Calculated properties

Formula	Space group	Case	measured	Functional	Remark	Result
Ba2PdO4	#65	-	-	LDA	-	E_f -1.9 eV atom⁻¹
BaIrSiO6	#149	uniaxial strain ε = -2% along [11-20]	-	HSE	-	maximum atom-resolved spin moment 1.352 Bohr magnetons; energy difference ΔE with respect to the unstrained lattice 2.973 meV/atom; σ_uniaxial (tensile > 0) -3.409 GPa
VSb2	I4/mcm	-1% biaxial strain in the (110) plane	-	HISS	without LO-TO splitting	maximum zone-center phonon frequency (no LO-TO splitting) 280 cm^-1
La2AgIn3	#156	at a pressure of 3 GPa	-	MS1	-	density of states N(E) averaged over approximately EF ± 0.2 eV 0.181 states/eV per atom
NiCuAg3	#8	at a pressure of 16 GPa	-	r²SCAN	-	density of states N(E) averaged over approximately EF ± 0.2 eV 0.371 states/eV per atom
W2N	#194	-	W2N (cubic, Fm-3m): density = 17.7 g/cm³	r²SCAN	-	cell length a 2.851 Å; unit-cell edge length c 10.32 Å; density ρ 17.44 g/cc; mean distance to the closest neighbouring atom 2.179 Å; shortest bond length from N to its first coordination sphere 2.179 Å; d_max from N to its first coordination shell 2.179 Å
MgZn2WO6	#146	-	-	PET-OMat-S (machine-learned potential)	-	lowest ω_opt(Γ) (< 0 if imaginary) 52.39 cm^-1
Cd4ZnGa	P4/mmm	-	-	r²SCAN	-	density of states N(E) averaged over approximately EF ± 0.2 eV 0.315 states/eV per atom; ħω_p (directional average) 8.972 eV; free-carrier plasma energy in the ab plane 9.224 eV; c-axis Drude plasma frequency 8.443 eV; directionally averaged resistivity–mean free path product 8.814 10⁻¹⁶ Ω m²; ρλ perpendicular to the c-axis 8.537 10⁻¹⁶ Ω m²
Cs5F4Cl	#12	-	-	HSE	-	calculated minimum vertical band gap 6.457 eV
Sn2AsSe	#166	-	-	MACE-MPA-0 (machine-learned potential)	-	E_f -0.2 eV atom⁻¹
Rb2K2SeS	Pmn21	-	-	PBEsol+D3(BJ)	doubtful: it includes the strain energy of another functional's geometry	formation energy referenced to the Pnma phases of RbKS and RbKSe 3.035 meV/atom
KLuPo2	P63/mmc	-	-	HSE	-	calculated Eg 1.8 eV
orthorhombic PtSi	#62	+2% strain along the [001] axis, no transverse cell relaxation	-	r²SCAN	without LO-TO splitting	maximum zone-center phonon frequency (no LO-TO splitting) 400 cm^-1
GeSi10C	#156	under biaxial strain of -2% in the (0001) plane	-	LDA	-	energy difference ΔE with respect to the unstrained lattice 10.40 meV/atom; mean in-plane normal stress in the tension-positive convention -4.631 GPa
Hf3TaCN3	Pm-3m	-	-	PET-OMAD-S (machine-learned potential)	-	E_f -1.5 eV atom⁻¹
Be2SbN3	#36	-	-	DD-RSH-CAM	-	calculated Eg 3.6 eV